crystal	symmetry	case	method	remark	formation energy from the elements [eV/atom]
Sr₃PtAlIn₂Sn₂	Amm2	-	TPSS	doubtful: it includes the strain energy of another functional's geometry	-0.59
Pb2GeTe2Se	C2/c	-	r2SCAN	-	-0.35
Rh₆Al₆Si₂Ge	R3̄	-	LDA	doubtful: it includes the strain energy of another functional's geometry	-0.79
Rb₂GeClIBr₂	Immm	-	rSCAN	doubtful: it includes the strain energy of another functional's geometry	-1.45
In₃Ga₃As₂Sb₄	Cm	-	r2SCAN	-	-0.26
Li₂Pb₂S₃	C2/m	-	r2SCAN	-	-1.02
Hf₂ZrS₄Se₂	Cm	2D slab, 1 layer	PET-OMat-S+D3(BJ) (machine-learned potential)	-	-1.48
Cu₄Cd₂Si₂Te₅S₃	P1	-	r2SCAN	-	-0.34
TiTaGe	I4/mmm	-	HSE06	doubtful: it includes the strain energy of another functional's geometry	-0.54
MgLaPt₂Al₂	P3̄m1	-	r2SCAN	-	-1.05
Sn5Ge7	Cm	-	PET-OMat-S (machine-learned potential)	-	0.04
Ba2Ca2Ag4TeS3F4	I4mm	-	HSE06	-	-2.09